Calculated properties

| Formula | Space group | Theory | Result |
|---|---|---|---|
| TlPaOBr4 | C2/m | r2SCAN+rVV10 | unsigned quadrupole coupling constant (QCC) of O 0.683 MHz; O NQR frequency ν_NQR (highest line) 0.203 MHz |
| Ba2PdAgSb2 | P-6m2 | r2SCAN+rVV10 | stiffness matrix element C11 103 GPa; stiffness matrix element C12 55.9 GPa; stiffness matrix element C13 26.1 GPa; stiffness matrix element C33 69.4 GPa; stiffness matrix element C44 26.1 GPa |
| Rh4AlSi3 | R3 | r2SCAN | average Rh Bader charge -1.05 e; average Al Bader charge 2.14 e; average Si Bader charge 0.69 e |
| C24H20Cd2Cl2N12O2 | P-1 | r2SCAN+rVV10 | Cd 4d electron count per atom (filled states) 10; DOS-weighted average of E − E_VBM over occupied Cd 4d states -6.81 eV; C 2p electron count per atom (filled states) 2.7; DOS-weighted average of E − E_VBM over occupied C 2p states -5.40 eV; O 2p electron count per atom (filled states) 5.0; DOS-weighted average of E − E_VBM over occupied O 2p states -3.58 eV |